DFT results

compound	case	functional	remark	energy change per molecule added on taking the packing density from 2.33 to 3.11 per nm² (negative if energy is released) [eV]
uncoated rutile-phase SnO2(110)	ordered monolayer of the alcohol C4H10O (R-OH → RO* + H*, R = butyl, H* on a surface anion)	r2SCAN+rVV10 on rev-vdW-DF2 geometries	not checked against measurements; sensitive to the slab's thickness; a small difference, which magnifies errors	-1.6